amorphous SiO2 bearing 4.1 OH groups per square nanometer, Si atom (in C2H8NSi; bonded to 2 H and N, and to O of the surface) of the adsorbed product of the step O-SiH2(NEt2)* → O-SiH2(NHEt)* + CH2=CH2 (earlier: SiH2(NEt2)2 binds at O-H and loses NEt2 as HNEt2), adsorption density 0.69 nm⁻²
functional: PBEsol ΔSCF on r2SCAN+rVV10 geometries
remark: not checked against measurements; one small patch, and a learned potential made the glass; the surface is metastable, as it has a lower form; the product may have lower forms
core-electron binding-energy shift, Si 2p3/2, relative to Si bonded to 2 H and 2 N in SiH2(NEt2)2 gas: 1.35 eV